Task: estimate the DFT-HSE06 result for P on the Ti site in titanium(IV) oxide-II (Pbcn, #60) (1 in 16) (remark: doubtful: it includes the strain energy of another functional's geometry).
Answer: substitution energy 5.66 eV

Task: estimate the N12 result for Sb on the Hg site in In4HgSeTe2 (P2/m, #10) (1 in 4).
Answer: N(E) within ~0.4 eV of E_F 0.383 states/eV per atom

Q: What does DFT-r2SCAN give for neutral antisite Ga on the Sc sublattice in MgScCu2Ga2 (P-3m1, #164) (36-atom cell)?
A: The average outward breathing displacement of the defect's nearest neighbours is -0.039 Å and the largest atomic shift in the host crystal is 0.185 Å.

Task: estimate the DFT-HSE06 result for Y5As3 (P-31m, #162).
Answer: N(E) within ~0.4 eV of E_F 0.577 states/eV per atom

Q: What does BEEF-vdW give for Hf2ZrSnS8 (C2/m)?
A: The calculated lowest direct band-gap energy E_dir is 1.065 eV.

Q: What does DFT-r2SCAN give for a neutral Ti vacancy (site 3 of 6) in Ti6PtNiSi8 (Pm) (32-atom cell, from the pure elements) (remark: doubtful: it includes the strain energy of another functional's geometry)?
A: The defect formation enthalpy ΔH_f is 2.12 eV.

Task: estimate the DFT-HSE06 result for the (110) surface of MnFe3Co (Imm2, #44) (7.9 Å film) (remark: doubtful).
Answer: WF 4.84 eV

Task: estimate the DFT-PBEsol result for CsCuC2 (P4_2/mmc, #131).
Answer: calculated largest energy gap near the Fermi level 1.572 eV and calculated occupied-unoccupied gap 1.572 eV

Q: What does DFT-r2SCAN give for Sn on the Ga site in Rh7Ga (Fm-3m, #225) (1 in 4)?
A: The N(E) within ~0.4 eV of E_F is 0.998 states/eV per atom.

Task: estimate the r²SCAN+SOC result for the (11-20) surface of Ru (elemental ruthenium) (R-3m, #166) (6.7 Å film).
Answer: WF 4.47 eV
As measured, Ru (hcp, P63/mmc) has a work function of 4.8 eV (polycrystal).

Q: What does DFT (LDA) give for the (11-20) surface of Ti4SnC2P (P-6m2, #187) (4.7 Å film) (remark: doubtful: it includes the strain energy of another functional's geometry)?
A: The surface energy γ is 2.58 J/m2.

Q: What does DFT-HSE06 give for B4P2AsSb (R3m)?
A: The electron band mass is 0.31 m₀.

Task: estimate the r²SCAN+SOC result for the (001) surface of LaVO4 (lanthanum orthovanadate) (I4_1/a, #88) (5.9 Å film) (remark: doubtful: it includes the strain energy of another functional's geometry).
Answer: surface energy γ 0.70 J/m2

Task: estimate the PET-MAD-S 1.6+D3(BJ) (machine-learned potential) result for CsMgTlCl6 (P312, #149).
Answer: Hill-averaged shear modulus G_H 8.31 GPa, Young's modulus (Voigt–Reuss–Hill average) 21.79 GPa, C11 35.30 GPa, C12 15.68 GPa, C13 12.86 GPa and C33 23.66 GPa

Task: estimate the PET-OMat-S (machine-learned potential) result for MnRh6CdIn4 (Cmmm, #65).
Answer: Hill-averaged shear modulus G_H 60.67 GPa, Young's modulus (Voigt–Reuss–Hill average) 159.9 GPa, highest zone-center phonon frequency of the computed cell 203.7 cm⁻¹, mixing energy relative to MnRh6In5 and MnRh6Cd5 in the Cmmm structure -17.41 meV/atom, Poisson's ratio (Hill) 0.318 and longitudinal wave velocity of the polycrystalline aggregate 4.661 km/s

Task: estimate the DFT-r2SCAN result for a neutral Mg-site vacancy (site 3 of 3) in Mg3Cd3S2Te4 (P1, #1) (36-atom cell).
Answer: average outward breathing displacement of the defect's nearest neighbours -0.018 Å and largest atomic shift in the host crystal 0.300 Å